Calculated properties

BaIr2In5 [Immm] by BEEF-vdW → average DOS within approximately ±0.2 eV of the Fermi level 0.509 states/eV per atom
tetragonal Nb5Al3 (101) [I4/mcm, No. 140], d_slab = 6.8 Å by PBEsol → average DOS within approximately ±0.2 eV of the Fermi level 0.883 states/eV per atom